With TASK, we obtain for near-interfacial H_i defect in an a-La2O3/a-SiO2 stack (2.8 Å into the amorphous La2O3 from interface 1, bonded to 1 La + 1 O at charge +1, bonded to 4 La at charge -1) (remark: one site in one model; not converged with the cell's size; its depth differs with its charge; the same calculation in HSE06 missed its lab check) a defect level (+1/-1) above EV of a-La2O3 of 2.51 eV. With TASK, we obtain for an O vacancy with added N near the interface of amorphous La2O3 on amorphous HfO2 (0.5 Å into the amorphous HfO2 from interface 1) (remark: one site in one model; a metastable level in HSE06; includes a wider rearrangement of the stack; the same calculation in HSE06 missed its lab check) a defect level (+3/+2) above EV of a-La2O3 of 0.94 eV, a defect level (+2/+1) above EV of a-La2O3 of 0.56 eV and a defect level (+1/0) above EV of a-La2O3 of 1.17 eV.